DFT results

one Mn atom on free-standing monolayer 1T-HfSe2 with two Se vacancies, one in each face and as close as they can be
functional: rev-vdW-DF2 on r²SCAN+rVV10 geometries
remark: the same calculation in r2SCAN+rVV10 missed its lab check; the top is a crossing of two electronic states; the empty opening is metastable
energy relative to the free atom (at the transition state for passing through): -1.77 eV
energy relative to an adatom on the pristine sheet (at the transition state for passing through): 0.52 eV